First-principles data

- monoclinic HfO$_2$ [P2$_1$/c], complex formed by substitutional indium on the hafnium site and substitutional silicon on the hafnium site, charge 0, spin 1/2, about C1 symmetry, nucleus: Hf with 7 O at 2.03 to 2.25 Å, 2.22 Å from the atom with the most spin: r2SCAN on HSE06 geometries (remark: a lower, rearranged state exists) site spin magnetisation (Voronoi-cell integration) -0.013 electrons